Computed values

At the DD-PBE0 on HSE06 geometries level, Y on Hf's site next to a vacancy of O in HfO2 (Pca21) (charge +2, spin 1/2, on the O site with 3 Hf at a mean 2.10 Å, about C1 symmetry, nucleus: Y with 7 O at 2.17 to 2.82 Å, part of the defect, 2.34 Å from the atom with the most spin) (remark: the electron may be partly the host's own) shows a net spin on the atom (in its Voronoi cell) of -0.001 electrons.